DFT results

Within DFT (PBEsol), YAl (Pm-3m) (remark: without LO-TO splitting) is found to have an ω_max(Γ) of 237 cm⁻¹.